DFT results

1. clean RuAl(110), surface Ru atom (bonded to 6 Al and 4 Ru, and to N of the adsorbate; 0.2 Å above the adsorbate-free surface's top heavy atom) beside reacted Co(CO)3(NO) (split into C2CoNO3 (on Al and Ru) and CO (on Ru)), surface coverage 1.00 nm⁻²: r²SCAN ΔSCF on r²SCAN+rVV10 geometries (remark: its lab check passed, but had no case like this; other products may be lower) Ru 3d5/2 chemical shift referenced to the substrate's own Ru 3d5/2 line 0.67 eV, initial-state Ru 3d5/2 chemical shift referenced to the substrate signal 0.66 eV, final-state relaxation term in BE(Ru 3d5/2) − BE(substrate Ru 3d5/2) 0.01 eV